{"compound": "amorphous Ga-Zn oxide (Ga:Zn = 1:1)", "system": "O atom (neighbours Ga at 1.85 Å (which has 4 O), Ga at 1.87 Å (4 O), Zn at 2.00 Å (3 O), Zn at 2.43 Å (4 O); 3.48 Å from the defect) at an O vacancy (charge 0; the missing O was bonded to 2 Ga and 1 Zn; nearest metals Ga at 1.4 Å, Zn at 1.8 Å, Ga at 2.1 Å, Ga at 3.3 Å and Zn at 3.3 Å), 1 eV broadening, energy scale calibrated to ZnO's measured peak", "method": "r²SCAN with a full core hole", "remark": "not checked against measurements; a learned potential made the glass", "oxygen K-shell absorption cross-section σ at the spectrum's only peak [Mb]": 1.18}
{"compound": "clean (110)-oriented InAs surface", "system": "surface In atom (bonded to 3 As, and to S of the adsorbate; 0.2 Å below the adsorbate-free surface's top heavy atom) beside the adsorbed product of the step H2S → SH* + H* (H2S dissociates at a bond to H), coverage 0.64 per nm²", "method": "r²SCAN ΔSCF on r²SCAN+rVV10 geometries", "remark": "its lab check passed, but had no case like this; its calibration, in a metal, may not carry over; the product may have lower forms", "In 3d5/2 BE (vs. E_vac of the adsorbate-free surface, one-point calibration to experiment) [eV]": 448.96}